First-principles data

Au5Ag6Cu (space group Immm, orthorhombic), (001) face, film thickness 6.0 Å by HSE -> calculated band gap 0.00 eV
HfTaS2TeSe, free-standing 2D crystal by WC -> calculated band gap 0.00 eV
L12 Pd3Ag, (111) face, film thickness 6.8 Å by r²SCAN -> calculated band gap 0.00 eV
La3Pt2NiSn3, (10-10) thin film, slab thickness of about 13 Å, indexed in the ordered cell, La atoms nearest the surface replaced with Lu by HSE -> calculated band gap 0.00 eV
Ru2Si, (010) thin film, thickness ≈ 8 Å, Co substituted for the outermost Ru by HSE12 -> calculated band gap 0.00 eV
Rb8SeSTe2 (space group P2/m) by rSCAN -> calculated band gap 2.07 eV
Ni2CuAl (space group Pmmm, orthorhombic) by r²SCAN -> calculated band gap 0.00 eV
ZrAuZn2 (space group Fm-3m, cubic), (110) face, film thickness 6.7 Å by HSE -> calculated band gap 0.00 eV
Ba2Zn2O2SeTe (space group P3m1), (11-20) surface, 6.3 Å film by HSE -> calculated band gap 3.04 eV
Ti2VC (space group P63/mmc), (11-20) surface, 7.3 Å film by AM05 -> calculated band gap 0.00 eV
Ti4Ru5Sn (space group P4/mmm, tetragonal), (110) face, film thickness 8.7 Å by HISS -> calculated band gap 0.00 eV
AuSnAs (space group C2, monoclinic), (100) face, film thickness 10.0 Å by HISS -> calculated band gap 0.00 eV
LaHfRh2 (space group P4/mmm, tetragonal), (110) face, film thickness 9.2 Å by HSE -> calculated band gap 0.00 eV
BaIr2B2 (space group I4/mmm, tetragonal) by HSE -> calculated band gap 0.00 eV
TiSn4Se10 (space group C2/m, monoclinic) by HSE06+D3 -> calculated band gap 0.79 eV
MgCu2SiS2Se2 (space group Fmm2, orthorhombic) by HSE -> calculated band gap 2.47 eV